[DFT-PBEsol] scheelite-type YVO4 (space group I41/a), (101) surface, 4.6 Å film: conduction band minimum below the vacuum level = 3.55 eV
[r2SCAN+SOC] YZrGe (space group P4/nmm), (100) facet, 12.4-Å-thick slab: electronic DOS in a window of about ±0.2 eV centered on the Fermi energy = 0.933 states/eV per atom
[DFT (r2SCAN)] Cu2Cr3AsS8 (space group R-3m): electronic DOS in a window of about ±0.4 eV centered on the Fermi energy = 0.373 states/eV per atom, spin polarisation near the Fermi level = 32.18 %, largest local magnetic moment (spin contribution) = 2.785 μB
[DFT (r2SCAN)] RuIrCo3, (010) slab, thickness t ≈ 7 Å (ordered-cell indices), Rh substitution at the outermost Co sites (remark: doubtful): work function Φ = 5.06 eV
[PET-MAD-S 1.6 (machine-learned potential)] SrZnGa (space group Imm2), (010) facet, 11.3-Å-thick slab: surface energy per unit area = 0.85 J m-2
[vdW-DF3-opt2] W3MoS5Te3 (space group P3m1): calculated HOMO-LUMO gap = 0.000 eV
[PET-OMat-S (machine-learned potential)] EuCuOSe (space group P4/nmm), (100) facet, 7.8-Å-thick slab: surface energy per unit area = 0.58 J m-2
[HISS] Ti8GaC4 (space group I4/m): electronic DOS in a window of about ±0.4 eV centered on the Fermi energy = 0.381 states/eV per atom
[HISS+SOC] Fe2Zr3Si4 (space group C2/m), Ti dopant on a Zr site (13-fold site), sublattice concentration 1/9: electronic DOS in a window of about ±0.4 eV centered on the Fermi energy = 0.295 states/eV per atom
[DFT (r2SCAN)] BaIrNiCu (space group R3m): length of lattice vector a = 4.237 Å, lattice constant c = 16.20 Å
[DFT (LDA)] RuRh2Co (space group P4/mmm), (110) facet, 3.7-Å-thick slab: calculated band gap = 0.00 eV
[r2SCAN+D3(BJ)] YFBr2 (space group P63/mmc), sheet, 3 layers: ionisation energy = 7.82 eV
[DFT-PBEsol] NbW2Mo4 (space group Fmmm), (110) facet, 3.9-Å-thick slab: surface energy per unit area = 3.33 J m-2
[r2SCAN+SOC] SnSi5C6 (space group P-4m2): calculated widest DOS gap near the Fermi level EF = 1.405 eV, calculated HOMO-LUMO gap = 1.405 eV
[DFT (r2SCAN)] RbKBi2O4 (space group C2), (100) facet, 6.5-Å-thick slab: ionisation energy = 4.98 eV
[DFT (r2SCAN)] cubic lanthanum oxide, neutral La vacancy (site 1 of 2), supercell size: 40 atoms: total spin moment ms of the cell = 3 μB, largest local magnetic moment (spin contribution) = 0.496 μB
[hybrid DFT (HSE06)] Sn2GeSi (space group P-6m2), neutral Li interstitial, 32-atom simulation cell, with respect to the elemental phases (remark: doubtful: it includes the strain energy of another functional's geometry): E_f = 0.06 eV
[rVV10] W3MoSe7Te (space group Pm), neutral W vacancy (site 3 of 3), 24-atom simulation cell, with respect to the elemental phases: E_f = 3.75 eV
[SevenNet-0 (machine-learned potential)] Hf6CuZn5 (space group Immm), (001) surface, 13.8 Å film: surface energy per unit area = 1.58 J m-2
[BLYP] CaPd4Al6 (space group P-6m2), Ni substituting for Pd (9-fold site), 1 in 12 (remark: doubtful: it includes the strain energy of another functional's geometry): substitutional energy = 0.28 eV
[WC] Sr4CaO5 (space group I4/m), (001) facet, 5.1-Å-thick slab (remark: doubtful: it includes the strain energy of another functional's geometry): surface energy per unit area = 0.65 J m-2
[rev-vdW-DF2] Zr2Pt2Se7Te (space group P3m1), Ta substituting for Zr (site 1 of 2), 1 in 6: substitutional energy = 2.14 eV
[DFT-PBEsol] niobium(III) oxide (Nb2O3) (space group C2/c), (001) facet, 9.2-Å-thick slab: work function Φ = 3.87 eV
[rVV10] NpOI (space group P4/nmm) (remark: doubtful): electronic DOS in a window of about ±0.2 eV centered on the Fermi energy = 1.284 states/eV per atom, spin polarisation near the Fermi level = 100 %
[PET-OMat-S+D3(BJ) (machine-learned potential)] KNaCdSnS4 (space group I-4), (100) facet, 7.0-Å-thick slab: surface energy per unit area = 0.41 J m-2
[SOGGA] Zr5SnSb2 (space group C2/c), neutral Zr vacancy (site 1 of 3), 32-atom cell, from the pure elements (remark: doubtful: it includes the strain energy of another functional's geometry): E_f = 2.29 eV
[optPBE-vdW] Ru2Pt2NiAl5 (space group P4/mmm), (110) facet, 6.4-Å-thick slab (remark: doubtful): electronic DOS in a window of about ±0.2 eV centered on the Fermi energy = 0.449 states/eV per atom
[r2SCAN+SOC] In2Ga4P3As3 (space group P1), Mg dopant on an In site (next to 2 As and 2 P), sublattice concentration 1/4: calculated widest DOS gap near the Fermi level EF = 0.592 eV, calculated HOMO-LUMO gap = 0.000 eV
[WC] Ba2SnGeO6 (space group P2_1) (remark: doubtful: it includes the strain energy of another functional's geometry): E_form = -2.21 eV atom⁻¹
[PBEsol+D3(BJ)] CsLaTe2 (space group P6_3/mmc), neutral Te vacancy, supercell size: 32 atoms (remark: doubtful: the moment doesn't fit the electron count, so bands are partly filled on this k-mesh): total spin moment ms of the cell = 1.333 μB, largest local magnetic moment (spin contribution) = 0.322 μB
[DFT (r2SCAN)] Fe3Sn7 (space group Im-3m): length of lattice vector a = 9.168 Å
[optB88-vdW] LuAgSn (space group P6_3mc) (remark: doubtful: it includes the strain energy of another functional's geometry): E_form = -0.40 eV atom⁻¹